Computed values

Compound  Theory  new Ti–N bond length in the first product [Å]  MBO of the newly formed Ti–N bond in product 1  q_Ti (Hirshfeld, product 1) [e]  d(Al–Br) of the new bond in the second product [Å]  Mayer's bond order for the new aluminum-bromine bond in the second-listed product  Al Hirshfeld charge (product 2) [e]
ligand-exchange reaction TiBr4 + Al(N(CH3)2)3 → Ti(N(CH3)2)Br3 + Al(N(CH3)2)2Br in the gas phase  ωB97X-D3(BJ)  1.81  1.26  0.36  2.26  1.12  0.54